{"compound": "Pt12HfIn7", "space_group": "P3m1", "system": "middle pair", "method": "GGA-PBEsol", "density of states within about 0.4 eV of the Fermi level [states/eV per atom]": 0.243}
{"compound": "NaBiF6", "space_group": "R-3, #148", "system": "neutral F self-interstitial (F_i), calculated in a cell of 32 atoms", "method": "r²SCAN", "calculated widest gap near the Fermi level [eV]": 2.212, "calculated gap between filled and empty levels [eV]": 2.212}
{"compound": "PdSe", "space_group": "R3m, #160", "system": "neutral Se monovacancy (V_Se), 30-atom host supercell, Se-rich regime", "method": "PET-OMAD-S (machine-learned potential)", "formation energy [eV]": 1.64}
{"compound": "Ca4AuSnN2", "space_group": "Amm2, #38", "method": "HSEsol", "density of states within about 0.2 eV of the Fermi level [states/eV per atom]": 0.179}
{"compound": "BaTiPN", "space_group": "P4/nmm", "method": "MACE-MPA-0 (machine-learned potential)", "volume [Å³ per atom]": 20.4}
{"compound": "Sc4Ru3Fe", "space_group": "I4/mmm", "system": "(100) surface, 8.9 Å film", "method": "GGA-PBEsol", "density of states within about 0.2 eV of the Fermi level [states/eV per atom]": 1.119, "largest spin moment on one atom [μB]": 2.402}
{"compound": "Rb3Li3ZnCd2S6", "space_group": "F222", "method": "HSE", "energy of mixing from RbLiCdS2 and RbLiZnS2 in the I-4m2 structure [meV/atom]": -1.945}
{"compound": "CoAg3Al3(11-20) surface", "space_group": "R3m, #160", "system": "4.3 Å thick film", "method": "GGA-PBEsol", "magnetic moment [μB per atom]": 0.18}
{"compound": "TiAuAl2", "space_group": "P4/mmm", "method": "r2SCAN+rVV10", "density of states within about 0.4 eV of the Fermi level [states/eV per atom]": 0.450}
{"compound": "TiCuSb", "space_group": "I4/mmm", "system": "neutral Cu interstitial, 30-atom cell, from the pure elements", "method": "r2SCAN+SOC", "remark": "doubtful: it includes the strain energy of another functional's geometry", "formation energy [eV]": 1.37}
{"compound": "Ta3MoSi2", "space_group": "Fmm2, #42", "method": "PET-OMat-S (machine-learned potential)", "remark": "without LO-TO splitting", "highest zone-center phonon [cm⁻¹]": 422}
{"compound": "Cu3Ga3Se2Te4", "space_group": "Cc, #9", "method": "r²SCAN", "calculated widest gap near the Fermi level [eV]": 0.460, "calculated gap between filled and empty levels [eV]": 0.460}
{"compound": "WZ AlAs", "system": "neutral Li interstitial (Li_i), 48-atom host supercell, As-rich regime", "method": "r²SCAN", "formation energy [eV]": 0.78}
{"compound": "ZrSnSe4", "space_group": "Pmn21, #31", "system": "Ti at the Zr position (Ti_Zr), 1-in-4 replacement", "method": "SG4", "remark": "doubtful: it includes the strain energy of another functional's geometry", "substitution energy [eV]": 0.70}
{"compound": "Pt2NiCu3", "space_group": "C2/m, #12", "system": "Pd at the Pt position (Pd_Pt), 1-in-12 replacement", "method": "GGA-PBEsol", "substitution energy [eV]": 0.19}
{"compound": "CoNiCu3", "system": "(11-20) film, about 7 Å thick, with Ru for the outermost Co", "method": "BLYP", "work function [eV]": 3.85}